Task: estimate the r²SCAN+rVV10 result for CHF3 adsorbed on Ir(111), with a quarter layer of O in fcc hollows (2×2) (coverage 0.98 per nm², intact) (remark: not checked against measurements).
Answer: adsorption energy E_ads (negative = exothermic) -0.35 eV

Task: estimate the LAK on r²SCAN+rVV10 geometries result for 2H-WSe2 (P63/mmc) doped on the W site to Ta/(Ta + W) = 12.5% (2.0×10²¹ cm⁻³) (non-SOC calculation, bulk layered phase, ordered array of charge-neutral dopants, undoped lattice constants from r2SCAN+rVV10) (remark: not checked against measurements).
Answer: doped-to-undoped band velocity ratio at the Fermi surface, corrected for supercell band folding 0.98, Fermi-surface spectral weight of the unfolded band 86 %, fraction of the band's weight on tantalum at the Fermi surface 12 % and percentage contribution of the replaced atom to the undoped band at the Fermi level 9.4 %